Calculated properties

RPBE on rescaled r²SCAN geometries predicts that one additional Cl atom incorporated in an amorphous Ru₈₀P₂₀ matrix (energetically preferred site at half saturation, equilibrated with an ideal Cl₂ gas reservoir, averaged over cells) (remark: not checked against measurements; a most stable site has a host atom moved to another place, and a lower one may have been missed; a site's energy may be too low, if the glass itself settled; a learned potential made the glass) has a decimal logarithm of the gas-phase pressure in bar at 25 °C of 78.7, a decimal logarithm of the gas-phase pressure in bar at 100 °C of 64.8 and a decimal logarithm of the gas-phase pressure in bar at 400 °C of 40.0.

RPBE on rescaled r²SCAN geometries gives one additional S atom incorporated in an amorphous TiSi matrix (averaged over cells, most stable site half occupied in equilibrium with ideal triplet S₂ gas) (remark: not checked against measurements; a site's energy may be too low, if the glass itself settled; a most stable site has a host atom moved to another place, and a lower one may have been missed; a learned potential made the glass) a decimal logarithm of the gas-phase pressure in bar at 25 °C of -49.1, a decimal logarithm of the gas-phase pressure in bar at 100 °C of -37.2 and a decimal logarithm of the gas-phase pressure in bar at 400 °C of -16.3.

r²SCAN gives an extra F atom in amorphous W4N (mean over cells, most stable site half filled in equilibrium with ideal F2 gas) (remark: not checked against measurements; a most stable site has a host atom moved to another place, and a lower one may have been missed; the glass itself settled at a site, which makes this unsure; a cell of the glass isn't fully settled; a learned potential made the glass) a decimal logarithm of the gas-phase pressure in bar at 25 °C of -71.9, a decimal logarithm of the gas-phase pressure in bar at 100 °C of -55.6 and a decimal logarithm of the gas-phase pressure in bar at 400 °C of -27.0.

RPBE on rescaled r²SCAN geometries predicts that an extra O atom in amorphous W36Si14N50 (mean over cells, most stable site half filled in equilibrium with ideal triplet O2 gas) (remark: not checked against measurements; a learned potential made the glass) has a decimal logarithm of the gas-phase pressure in bar at 25 °C of -109.1, a decimal logarithm of the gas-phase pressure in bar at 100 °C of -85.3 and a decimal logarithm of the gas-phase pressure in bar at 400 °C of -43.1.

PBEsol on rescaled r²SCAN geometries gives one additional F atom incorporated in an amorphous Ru₇₂B₂₈ matrix (energetically preferred site at half saturation, equilibrated with an ideal F₂ gas reservoir, averaged over cells) (remark: not checked against measurements; a most stable site has a host atom moved to another place, and a lower one may have been missed; a site's energy may be too low, if the glass itself settled; a learned potential made the glass) a decimal logarithm of the gas-phase pressure in bar at 25 °C of -4.2, a decimal logarithm of the gas-phase pressure in bar at 100 °C of -1.7 and a decimal logarithm of the gas-phase pressure in bar at 400 °C of 2.6.

RPBE on rescaled r²SCAN geometries gives one additional F atom incorporated in an amorphous W₆₄B₂₀N₁₆ matrix (energetically preferred site at half saturation, equilibrated with an ideal F₂ gas reservoir, averaged over cells) (remark: not checked against measurements; a most stable site has a host atom moved to another place, and a lower one may have been missed; a site's energy may be too low, if the glass itself settled; a cell of the glass isn't fully settled; a learned potential made the glass) a decimal logarithm of the gas-phase pressure in bar at 25 °C of -55.9, a decimal logarithm of the gas-phase pressure in bar at 100 °C of -43.0 and a decimal logarithm of the gas-phase pressure in bar at 400 °C of -20.2.